{"compound": "amorphous InGaZnO4 quenched at 270 K/ps", "system": "O atom (bonded to 2 In and 1 Ga at 1.84 to 2.19 Å), sample 3, generated by quenching, no defect introduced", "method": "r2SCAN with semicore states", "remark": "such values missed their lab check; a learned potential made the glass", "nuclear quadrupole coupling constant C_Q of ¹⁷O [MHz]": 4.15}